Simulation summary

Formula & System & Theory & Remark & Mass-weighted displacement ΔQ between the charge states (+1/-1) [amu^½ Å] \\
\hline
interstitial H near the interface of SiO2 on GaN(1-100) & 5.7 Å into the GaN from interface 1, bonded to 1 Ga + 1 N at charge +1, bonded to 3 Ga at charge -1 & HSE & one site in one model; this method missed its lab check; includes rebonding & 7.2 \\